Computed values

An O atom (bonded to 2 Ga and 1 Zn; 3.53 Å from the defect) at interstitial H (charge -1; as H on metal; nearest metals Ga at 1.7 Å, Zn at 1.8 Å, Ga at 2.7 Å, Ga at 3.1 Å and In at 3.2 Å) in non-crystalline In–Ga–Zn oxide with [In]:[Ga]:[Zn] = 2:3:1 was studied in LAK on r2SCAN geometries (remark: such values missed their lab check; a learned potential made the glass; usually not the lowest form at this charge), where its ¹⁷O quadrupole coupling C_Q (eQV_zz/h) equals 4.58 MHz. An ordered monolayer of the thiol C10H5F17S (R-SH → RS* + ½ H2, R = 1H,1H,2H,2H-perfluorodecyl) on clean Rh(111) single-crystal surface (areal density 2.3 nm⁻², 1-molecule supercell) was studied in rev-vdW-DF2, where its total number of gauche linkages in the tails equals 0 per cell, its mean number of adsorbate–substrate bonds equals 3 per molecule and its mean S_ads–Rh_surf bond length equals 2.48 angstrom. Within B3LYP-D4/C-PCM, the fourth transition state in the aqueous cleavage of the Ta-O bond of TaO(OH)2-OTaO(OH)2 (a cluster model of Ta2O5) by H2O2 (keeping its O-O bond) (3 further explicit waters, etchant at 1 mol/L, a path on which the metal first binds the new group; at this point: Ta-O breaks and H transfer) is found to have an interatomic distance r(Ta-O) for the bond to the departing group of 3.072 angstrom and an imag. freq. (abs. value) of 88 cm-1. the reactant-side complex on the gas-phase pathway from WCl5 + Si(NH2)(OSiH3)3 to W(NHSi(OSiH3)3)Cl4 + HCl (doublet; second reactant: a molecular model of an amino group on oxide; surface modeled: silicon oxynitride) was studied in ωB97M-V//ωB97X-D3(BJ) (remark: not checked against measurements; strong spin-orbit coupling is left out), where its 298 K enthalpy referenced to the isolated reactants equals -117.0 kJ mol⁻¹.